{"formula": "zincblende GaAs", "sg": "F-43m", "case": "H_i-N_As associate, charge 0, spin 1/2, about C3v symmetry, nucleus: As with 4 Ga at 2.43 to 2.45 Å, 2.43 Å from the atom with the most spin, mean of 3 alike", "xc": "r2SCAN on HSE06 geometries", "quadrupole coupling eQVzz/h of ⁷⁵As [MHz]": 7.17, "net spin on the atom (in its Voronoi cell) [electrons]": 0.049}